formula & symmetry & case & method & remark & highest-frequency Γ mode without LO–TO splitting [cm⁻¹] \\
\hline
monoclinic Rb2AuCuSe2 & C2/m & +2% uniaxial strain along [001] & DFT-PBEsol & without LO-TO splitting & 314 \\
cubic Ba2AuP & Fm-3m & +1.5% biaxial strain in the (111) plane, other dimensions held & DFT-r2SCAN & without LO-TO splitting & 137 \\